Calculated properties

Be2SiGePSbAs2 (P1) by B1WC (remark: doubtful: it includes the strain energy of another functional's geometry) -> energy of mixing ΔE_mix (reference states: Be2Ge2PSbAs2 and Be2Si2PSbAs2, both in space group P1) -1.605 meV/atom